Calculated properties

| Formula | Case | Functional | Remark | Closest-contact distance between adsorbate H and surface Ti atoms not bonded to each other [Å] | Largest change in boron-hydrogen bond length on adsorption [Å] |
|---|---|---|---|---|---|
| B₂H₆ on NH-covered TiN(111) (θ = 1 ML NH, next-layer N sites) | adsorbed without dissociation, 1.08/nm² | r²SCAN+rVV10 | an idealized termination | 3.23 | 0.004 |